First-principles data

crystal	system	functional	remark	transition-state energy relative to that on the clean surface, both referenced to the gas phase [eV]
reaction Cu(P(CH3)3)(acac)* → Cu(CH3C(O)CHC(CH2)O)(P(CH3)3)* + H* on Al-terminated θ-CuAl2(001) precovered with 1.6 acac per nm²	1.83 nm² cell, acac: acetylacetonate	optB88-vdW//rev-vdW-DF2	the same calculation in rev-vdW-DF2 missed its lab check on clean surfaces' barriers; the surface itself rearranges	-0.22
the reaction Ni(CH2CHCH2)(Cp)* → Ni(CH2CHCH2)* + (Cp)* on Ni/Si-terminated NiSi(111) precovered with 2.6 N(CH3)2 per nm²	1.16 nm² cell	r²SCAN+rVV10//rev-vdW-DF2	the same calculation in rev-vdW-DF2 missed its lab check on clean surfaces' barriers; the barrier may be too high, as the path starts above the reactants' lowest state; the layer rearranges into a higher form than its reference, and a lower one may exist; the clean surface was searched harder than the layer; it binds differently on the clean surface; the clean surface's value is doubtful	1.19
reaction TiCpCl3* → TiCpCl2* + Cl* on Si-terminated C54-TiSi2(111) precovered with 3.7 N(CH3)2 per nm²	surface cell area 1.36 nm²	r²SCAN+rVV10//rev-vdW-DF2	the same calculation in rev-vdW-DF2 missed its lab check on clean surfaces' barriers; the layer rearranges into a higher form than its reference, and a lower one may exist; it binds differently on the clean surface	0.65
NbSi$_{2}$(10$\bar{1}$2) surface reaction SiHCl$_{3}$* → SiCl$_{3}$* + H* (Si-terminated slab, 13.7 at./nm² of preadsorbed Si)	surface cell area 1.53 nm²	optB88-vdW//rev-vdW-DF2	the same calculation in rev-vdW-DF2 missed its lab check on clean surfaces' barriers; the layer has a lower arrangement that the search missed; the surface itself rearranges; the clean surface's value is doubtful	0.35
surface reaction HCOOH* → CHOH* + O* on the (211) face of iridium at an initial methylcyclopentadienyl (MeCp) coverage of 1.6 nm⁻²	surface cell area 1.82 nm²	rev-vdW-DF2	this method missed its lab check on clean surfaces' barriers; the clean surface's cell may differ in width	-0.06
surface reaction CH$_{3}$OH* → CH$_{3}$O* + H* over Mo(110) in the presence of 2.3 adsorbed acac groups per nm²	1.75 nm² cell, acac: acetylacetonate	optB88-vdW//rev-vdW-DF2	the same calculation in rev-vdW-DF2 missed its lab check on clean surfaces' barriers; the layer has a lower arrangement that the search missed; the barrier may be too high, as the path starts above the reactants' lowest state; the clean surface's cell may differ in width	0.40
H elimination from adsorbed Rh(hfac)(CO)$_{2}$, Rh(hfac)(CO)$_{2}$* → Rh(CF$_{3}$C(O)CC(CF$_{3}$)O)(CO)$_{2}$* + H*, on Rh(211) at an B precoverage of 11.2 nm⁻²	1.78 nm² cell, hfac: hexafluoroacetylacetonate	optB88-vdW//rev-vdW-DF2	the same calculation in rev-vdW-DF2 missed its lab check on clean surfaces' barriers; the surface itself rearranges; it binds differently on the clean surface	0.47
dissociation of Ru(acac)3* into Ru(acac)2* and acac* on Ru(10$\bar{1}$5) with 10.6 preadsorbed B atoms per nm²	1.69 nm² cell, acac: acetylacetonate	rev-vdW-DF2	this method missed its lab check on clean surfaces' barriers; the surface itself rearranges; the search may have missed a lower arrangement of the layer; the clean surface was searched harder than the layer; DFT didn't follow the whole path; it binds differently on the clean surface	2.48
the reaction Al(C2H5)3* → Al(C2H5)2* + C2H5* on Al-terminated Al3Ta(110) precovered with 17.2 Al per nm²	1.4 nm² cell	RPBE//rev-vdW-DF2	the surface itself rearranges; the clean surface's value is doubtful	0.52
the reaction MoCl4* + H* → MoCl3* + HCl* on Si-terminated Mo3Si(110) precovered with 14.8 H per nm²	1.35 nm² cell	r²SCAN+rVV10//rev-vdW-DF2	the same calculation in rev-vdW-DF2 missed its lab check on clean surfaces' barriers; the layer rearranges into a higher form than its reference, and a lower one may exist; the clean surface's value is doubtful; the barrier may be too low, as DFT didn't follow the whole path; only an estimate, as no saddle converged	1.76
the reaction RuCl2* → RuCl* + Cl* on Ru/Si-terminated CsCl-type RuSi(110) precovered with 14.4 Si per nm²	0.97 nm² cell	rev-vdW-DF2	this method missed its lab check on clean surfaces' barriers; the saddle has no imaginary mode on a rigid slab; a lower path, on which other bonds change too, may exist	-1.32
loss of C$_{2}$H$_{5}$ from adsorbed Al(C$_{2}$H$_{5}$)$_{3}$, giving Al(C$_{2}$H$_{5}$)$_{2}$* and C$_{2}$H$_{5}$*, on Al-terminated RuAl(100) already carrying 7.4 CO per nm²	surface cell area 1.07 nm²	rev-vdW-DF2	this method missed its lab check on clean surfaces' barriers; the barrier may be too high, as the path starts above the reactants' lowest state; the surface itself rearranges; the layer rearranges into a higher form than its reference, and a lower one may exist; an earlier saddle may be higher; it binds differently on the clean surface	0.34